First-principles data

We ran SG4 on AuAgLa₂O₄ (P2, monoclinic) (2/2 superlattice) and found that its mean electron effective mass is 0.55 electron masses.

We ran r2SCAN meta-GGA on Ag2AlGaO4 (R-3m) (1 + 1 superlattice) and found that its mean electron effective mass is 0.41 electron masses.

When Na₂K₂PoTe (P4/nmm, tetragonal) (2/2 superlattice) is calculated with r2SCAN meta-GGA, the mean electron effective mass is 0.22 electron masses.

When Li₂RbTlTeSe (Pmm2, orthorhombic) (3/3 superlattice) is calculated with GGA-PBEsol, the mean electron effective mass is 0.46 electron masses.

When Ca₂SiGeO₆ (Fm-3m, cubic) (1/1 superlattice) is calculated with r2SCAN meta-GGA, the mean electron effective mass is 0.32 electron masses.

When NbSeSH (R3m, rhombohedral) (1/1 superlattice) is calculated with r2SCAN+D3(BJ), the mean electron effective mass is 0.69 electron masses.

We ran r2SCAN meta-GGA on Cu₃KRb₂AsP (R3m, rhombohedral) and found that its mean electron effective mass is 0.48 electron masses.

When BiYO₃ (P3m1, trigonal) (1/1 superlattice) is calculated with GGA-PBEsol, the mean electron effective mass is 0.50 electron masses.

We ran HSE06 hybrid DFT on Yb₂NaKSe₄ (P-3m1, trigonal) (2/2 superlattice) and found that its mean electron effective mass is 0.50 electron masses.

When Cd₂Zn₂SeTe₃ (R3m, rhombohedral) (2/2 superlattice) is calculated with r2SCAN meta-GGA, the mean electron effective mass is 0.11 electron masses.

We ran rMS-RPBEl on ZnRbAs (P6₃/mmc, hexagonal) and found that its mean electron effective mass is 0.04 electron masses.

We ran mBJ on SrBaCs₂Sb₂ (Pccm, orthorhombic) (1/1 superlattice) and found that its mean electron effective mass is 1.97 electron masses.

When Cd₂Ag₂ScLaP₄ (P3m1, trigonal) (1/1 superlattice) is calculated with BEEF-vdW, the mean electron effective mass is 0.62 electron masses.

When LiEuTeF (P4/nmm, tetragonal) is calculated with GGA-PBEsol (remark: doubtful), the mean electron effective mass is 0.35 electron masses.

We ran GGA-PBEsol on Pb₃Se₂I₂ (C2/m, monoclinic) and found that its mean electron effective mass is 0.26 electron masses.

We ran MGGAC on Si₂Ge₂N₄SO (Cm, monoclinic) (2/2 superlattice) and found that its mean electron effective mass is 0.41 electron masses.